Li3Bi3Si2O10 (Pc, #7); r2SCAN; bulk modulus B: 45 GPa